Simulation summary

We ran LAK on r2SCAN geometries on a Ga atom (bonded to 4 O; 3.55 Å from the defect) at an O vacancy holding two H (charge +2; as one H on metal and a hydroxyl; the missing O was bonded to 3 Ga; nearest metals Ga at 1.7 Å, Ga at 2.1 Å, Ga at 2.9 Å, Ga at 3.3 Å and Ga at 3.4 Å) in Ga2O3 in the amorphous state (remark: such values missed their lab check; a learned potential made the glass) and found that its ⁷¹Ga quadrupolar coupling constant C_Q is -14.4 MHz. When a Si dangling bond (backed by two Si and one Ge, a centre of the Pb family) with added H near the interface of SiO2/Si0.75Ge0.25(001) interface with the Si0.75Ge0.25 strained to Si (distance from interface 1 into the Si0.75Ge0.25: 0.9 Å) is calculated with DFT (r2SCAN) (remark: one site in one model; this method missed its lab check), the d(Si-H), q = 0 is 1.490 Å, the ω_e of the Si-H stretch, charge state 0 is 2183 1/cm, the anharmonic silicon-hydrogen stretching wavenumber, charge 0 is 2115 1/cm, the harmonic vibrational frequency of the Si-D stretch, charge 0 is 1570 1/cm and the anharmonic Si-D stretch wavenumber at charge state 0 is 1535 1/cm.